Simulation summary

When the isolated neutral K–V diatomic system (lowest-energy state found, with respect to the isolated atoms) is calculated with scalar-relativistic r2SCAN (remark: not checked against measurements), the interaction energy (0.5 Å apart) is 894.4 eV, the interaction energy (0.6 Å apart) is 528.7 eV and the interaction energy (0.7 Å apart) is 314.8 eV.
When HCN on Ru(101̄1) is calculated with RPBE//rev-vdW-DF2 (remark: the same calculation in rev-vdW-DF2 missed its lab check), the adsorption energy (negative if bound) is -1.60 eV and the formation energy (against CH4(g), NH3(g) and H2(g)) is 1.60 eV.
We ran r²SCAN on F on O's site in amorphous In-Ga-Zn oxide (In:Ga:Zn = 1:4:1) (charge +1, as a fluoride ion, with F bonded to Ga at 1.83 Å) (remark: a learned potential made the glass) and found that its highest harmonic wavenumber of the defect's atoms, with the host held is 474 cm-1 and its Bader charge of that F is -0.79 e.
When the etch step (*C)3Si(OH) + HCl(g) → (*C)2SiCl(OH) + *CH (HCl breaking the Si-C back bond) on OH-functionalized (0001) surface of 4H-SiC (one Si–OH bond per top Si atom) (0.98 nm² supercell) is calculated with HSE06-D3(BJ)//r2SCAN+rVV10 (remark: r2SCAN+rVV10 missed its lab check on barriers; on the hexagonally stacked one of this polytype's two terraces), the activation barrier (from the adsorbed state) is 3.90 eV, the transition-state energy (relative to the separated reactants) is 3.57 eV and the reverse barrier is 0.82 eV.
When Zn-Zr co-doped wurtzite GaN with 8.33% Zn and 8.33% Zr on the cation sites ((0001)-oriented film at 0% biaxial strain, single Ga₄₀Zn₄Zr₄N₄₈ special quasirandom structure) is calculated with r²SCAN (remark: not checked against measurements), the lattice constant a is 3.231 Å and the lattice constant c is 5.205 Å.
We ran r2SCAN+rVV10 on indium-doped wurtzite AlN (33.3% of cation sites) ((0001)-oriented film at -1% biaxial strain, single Al₃₂In₁₆N₄₈ special quasirandom structure) (remark: this method missed its lab check) and found that its electromechanical coupling kt² is 3.9 %.
When the GeI + O⁻ channel of DEA to gaseous GeOI is calculated with PBE0-D3(BJ)//ωB97X-D3(BJ) (remark: not checked against measurements), the thermochemical threshold energy at 0 K is 2.70 eV.
We ran PBEsol ΔSCF on r2SCAN+rVV10 geometries on a C atom (bonded to H and 2 C; C-C 1.36 to 1.47 Å; one of 2 alike) of intact adsorbed MgCp2 on Ir(111), with a quarter layer of O in fcc hollows (2×2) (coverage 0.98 per nm²) (remark: its lab check passed, but had no case like this; partly dissociated, with a bond stretched by over 18%) and found that its core-level C 1s binding energy (from the Fermi level, calibrated to one measured line) is 283.54 eV.
We ran r2SCAN+rVV10 on La-doped layered hexagonal Al₀.₇₅Sc₀.₂₅N (4.17% of cation sites, layers held flat) (zero stress, one Al₃₄Sc₁₂La₂N₄₈ special quasirandom structure (SQS)) and found that its mean Bader charge of Al is 2.50 e, its mean Bader charge of Sc is 1.89 e, its mean Bader charge of La is 1.78 e and its mean Bader charge of N is -2.32 e.
We ran r2SCAN-D4//ωB97X-D3(BJ) on the gas-phase dissociation WOCl3 → WCl3 + O (remark: not checked against measurements) and found that its bond dissociation energy at 0 K is 7.24 eV.
We ran r2SCAN with half a core hole on an O atom (neighbours Ga at 1.84 Å (which has 4 O), Zn at 1.95 Å (4 O), In at 2.07 Å (5 O)) in amorphous-phase InGaZnO₄ (quenched structure 2, no defects, broadening of 1 eV, energy axis shifted so the ZnO peak matches experiment) (remark: not checked against measurements; a learned potential made the glass) and found that its peak cross-section of the O K-edge absorption (1st of 4 peaks) is 0.81 Mb, its peak cross-section of the O K-edge absorption (2nd of 4 peaks) is 1.14 Mb, its peak cross-section of the O K-edge absorption (3rd of 4 peaks) is 0.48 Mb and its peak cross-section of the O K-edge absorption (4th of 4 peaks) is 0.54 Mb.
When an N dangling bond (backed by two Si) with added H near the interface of Si3N4 on Si(001) (0.6 Å into the amorphous Si3N4 from interface 2) is calculated with HISS (remark: one site in one model; shallow levels aren't counted; a lower structure may be missing), the stable charge across the gap of Si is 0.00 e.
When an N atom (in C8H25N4Sn; bonded to 2 C and Sn; accepting an H bond from O) of reacted Sn(NMe2)4 (turned into C8H25N4Sn (with H from the slab, on O)) on a-SiO₂ (4.1 OH/nm²) (adsorbate coverage of 0.69 per nm²) is calculated with r2SCAN on r2SCAN+rVV10 geometries (remark: one small patch, and a learned potential made the glass; the surface is metastable, as it has a lower form; other products may be lower), the Bader charge of N (ground state) is -1.27 e, the Bader charge of N (with the core hole, counting its charge) is -1.19 e and the adsorbate's gain of Bader electrons with the core hole (which overstates the charge transfer) is 0.16.
When aluminum diffusing by the vacancy mechanism in divanadium nitride (space group No. 162) (on the V sublattice, in a pair with one V vacancy) is calculated with optB86b-vdW on r2SCAN geometries (remark: the same calculation in r2SCAN missed its lab check), the activation energy of diffusion at a fixed vacancy concentration is 2.44 eV.
We ran rev-vdW-DF2//r2SCAN+rVV10 on Si2H6 adsorbed on β-Si3N4(0001) with 6.0 NH2 and 6.0 NH per nm² (coverage 0.67 per nm², intact) (remark: not checked against measurements) and found that its adsorption energy (negative if bound) is -0.26 eV.
We ran PBE0-D3(BJ) on the gas-phase reaction Ti(NHtBu)(NMe2)3 → Ti(NH2)(NMe2)3 + Me2C=CH2 (remark: not checked against measurements) and found that its activation enthalpy at 298 K (one step) is 275.1 kJ/mol and its activation entropy at 298 K and 1 bar (one step) is -4 J/(mol K).
We ran harmonic transition-state theory on RPBE//rev-vdW-DF2 on the reaction MoO2(acac)2* → MoO2(acac)* + acac* on Mo(321) (acac: acetylacetonate) (remark: the barrier may be far too high, as the path may not begin at the reactant's lowest pose; the saddle is mainly another motion than the bond's breaking) and found that its log10 of the forward rate constant in s⁻¹ (200 °C) is 0.4, its log10 of the forward rate constant in s⁻¹ (300 °C) is 2.6, its log10 of the forward rate constant in s⁻¹ (400 °C) is 4.0, its log10 of the backward rate constant in s⁻¹ (300 °C, per site at unit coverages) is -11.6 and its log10 of the reaction probability per collision from the gas (300 °C) is 0.0.
We ran r2SCAN molecular dynamics on the Si recoil in silicon (space group No. 227) (4-fold coordinated by Si, 144 atoms in the cell, 0 K, knock-on direction ≈3° from [3̄1̄1̄] and 57° from an outward bond vector, Si atom 4.5 Å ahead and 0.2 Å off that line) and found that its farthest excursion of the struck atom (after a recoil of 20.6 eV) is 3.82 Å, its farthest excursion of the struck atom (after a recoil of 22.6 eV) is 4.55 Å and its farthest excursion of the struck atom (after a recoil of 24.8 eV) is 4.71 Å.
When adsorbed CF₄ on a hydroxylated monoclinic HfO₂(1̄11) slab with 2.3 terminal OH, 2.3 bridging OH and 2.3 H₂O per square nanometre (molecular adsorbate, areal density 0.76 nm⁻²) is calculated with HSE06-D3//r2SCAN+rVV10 (remark: not checked against measurements), the adsorption energy (negative if bound) is -0.22 eV.
When a C atom (in CO; bonded to O, and to 3 Cu of the surface) of the adsorbed product of the step Mo(CO)6 → Mo(CO)5* + CO* on clean Cu(111) (adsorbate coverage of 1.14 per nm²) is calculated with r2SCAN ΔSCF on r2SCAN+rVV10 geometries (remark: not checked against measurements; the product may have lower forms), the core-level C 1s binding-energy shift (relative to C bonded to O and Mo in gaseous hexacarbonylmolybdenum, after adding the adsorbate-free surface's work function) is -2.93 eV, the initial-state part of the C 1s shift (relative to C bonded to O and Mo in gaseous hexacarbonylmolybdenum, after adding the adsorbate-free surface's work function) is 0.23 eV and the final-state (screening) part of the C 1s shift (relative to C bonded to O and Mo in gaseous hexacarbonylmolybdenum, after adding the adsorbate-free surface's work function) is -3.16 eV.
When the gas-phase dissociative ionization e⁻ + Zr(MeCp)2 → Zr(MeCp) + MeCp⁺ + 2 e⁻ is calculated with B2GP-PLYP-D3(BJ)//ωB97X-D3(BJ) (remark: not checked against measurements; a ground state's spin is unsure; an electronic state is unsure), the thermochemical threshold energy at 0 K is 13.06 eV.
We ran r2SCAN on r2SCAN+rVV10 geometries on an unsupported (110) slab of rutile GeO₂ (space group P42/mnm) containing 4 cation layers (2×1 supercell, 2 H₂O adsorbed on each surface per 36 Å² cell) (remark: the same calculation in r2SCAN+rVV10 missed its lab check) and found that its surface energy (mean of both faces, relative to the crystal and free H2O at 0 K) is -0.14 J/m2 and its energy change from the bare film (per H2O taken up, negative if favorable) is -1.452 eV.
When Sc dopant on the Al sublattice at the (213̄0)-plane 180° domain wall in wurtzite AlN (IDB* wall with kinks 2½ cells apart that move as it steps, under +2% biaxial strain transverse to the polar axis, one defect of charge 0 per 82 Å² of wall) is calculated with r2SCAN+rVV10 (remark: not checked against measurements), the barrier for the wall to step through the defect (easier direction) is 0.661 eV, the barrier for the wall to step through the defect (harder direction) is 0.669 eV, the highest overall climb for the wall to pass the defect (easier direction) is 0.962 eV, the highest overall climb for the wall to pass the defect (harder direction) is 1.024 eV and the barrier for the same area of wall without the defect is 0.835 eV.
When Hf adatom on freestanding h-BN monolayer with a one-ring, six-atom pore, 6 rim atoms each bonded to one H is calculated with HSE06+rVV10 on r2SCAN+rVV10 geometries (remark: the same calculation in r2SCAN+rVV10 missed its lab check), the energy relative to the free atom (at the transition state for passing through) is -0.66 eV and the energy relative to an adatom on the pristine sheet (at the transition state for passing through) is 0.12 eV.
We ran PBE0-D3(BJ) on the gas-phase reaction Te(nPr)2 → TeH(nPr) + propene (remark: not checked against measurements) and found that its reaction enthalpy at 298 K is 97.3 kJ/mol and its reaction entropy at 298 K and 1 bar is 180 J/(mol K).
When the gas-phase protolysis Ru(C2H5)Cp(CO)2 + N2H4 → Ru(NH2NH)(C2H5)(CO)2 + CpH is calculated with transition-state theory with Eckart tunneling on PBE0-D3(BJ)//ωB97X-D3(BJ) (remark: the same calculation in ωB97M-V missed its lab check on rates; part of the path wasn't followed, so the barrier may be higher), the log10 of the rate constant in cm³ molecule⁻¹ s⁻¹ (100 °C, high-pressure limit) is -28.2, the log10 of the rate constant in cm³ molecule⁻¹ s⁻¹ (200 °C, high-pressure limit) is -25.4, the log10 of the rate constant in cm³ molecule⁻¹ s⁻¹ (300 °C, high-pressure limit) is -23.6 and the log10 of the rate constant in cm³ molecule⁻¹ s⁻¹ (400 °C, high-pressure limit) is -22.3.
When cleavage of free TaCl₂(OH)⁺ into TaCl(OH) and Cl with the charge retained on the Cl fragment is calculated with ωB97M-V//ωB97X-D3(BJ) (remark: not checked against measurements; a ground state's spin is unsure), the dissociation energy at 0 K is 10.79 eV.
When MoCl5 adsorbed on a full inhibitor layer of (dimethylamino)trimethylsilane (bound by SiMe3(NMe2) + H* → SiC3H9* + C2H7N; 2.8 per nm²) on Cu2O(100) with 5.6 bridging OH per nm² (a model of copper's native oxide) (1.43 nm² cell) is calculated with transition-state theory on rev-vdW-DF2//r2SCAN+rVV10 (remark: not checked against measurements; its electronic state is in doubt; the adsorbed precursor is ionized, so this holds only at about one per cell; with estimated vibrations), the Arrhenius activation energy of molecular desorption (400 °C) is 0.63 eV, the log10 of the rate constant of molecular desorption in s⁻¹ (250 °C) is 10.3, the log10 of the rate constant of molecular desorption in s⁻¹ (400 °C) is 11.7 and the log10 of the rate constant of molecular desorption in s⁻¹ (550 °C) is 12.5.
When an O vacancy occupied by a single H atom in amorphous In-Ga-Zn-O (In:Ga:Zn = 1:1:4) (EF = EC, 18 sampled sites capable of trapping electrons) is calculated with r²SCAN (remark: a learned potential made the glass; not checked against measurements), the share of sites whose stable charge is +1 is 100 %.
We ran transition-state theory on HSE06-D3(BJ)//r2SCAN+rVV10 on the reaction CH3S* + H2 → MeSH + H* at a full inhibitor layer of methanethiol (bound by MeSH + OH* → CH3S* + H2O; 4.5 per nm²) on a-Al₂O₃ (7.2 OH/nm²) (surface cell area 1.11 nm², p = 10 Pa) (remark: r2SCAN+rVV10 missed its lab check on layers' densities and losses; one patch of a glass that a learned potential made; the slab has a lower form) and found that its log10 of the net rate per site in s⁻¹, ignoring competing reactions (150 °C) is -15.2, its log10 of the net rate per site in s⁻¹, ignoring competing reactions (250 °C) is -11.9, its log10 of the net rate per site in s⁻¹, ignoring competing reactions (350 °C) is -9.5 and its log10 of the net rate per site in s⁻¹, ignoring competing reactions (450 °C) is -7.9.
We ran optB88-vdW//rev-vdW-DF2 on cleavage of hydrogen from surface-bound NH₃, with NH₂ and H both staying adsorbed, on NbSi₂(101̄2) terminated by silicon (remark: the same calculation in rev-vdW-DF2 missed its lab check) and found that its activation barrier from the adsorbed reactant is 1.07 eV and its energy of the transition state relative to the gas-phase reactant is 0.19 eV.
We ran LAK on r2SCAN geometries on Al-doped Si₃Ge (P-4m2, 2.08% of Si sites substituted, 7.5×10²⁰ cm⁻³) (ordered alloy, periodic array of neutral dopants, site beside 2 Si and 2 Ge, at the undoped r2SCAN lattice, site symmetry mm2, no spin-orbit coupling) (remark: not checked against measurements; another form is close in energy, and other methods may prefer it) and found that its energy of the conduction valley at 0.33 of the way from Γ to Z relative to the band edge (undoped host) is 0.156 eV and its change on doping in the energy of the conduction valley at 0.33 of the way from Γ to Z relative to the band edge is 0.003 eV.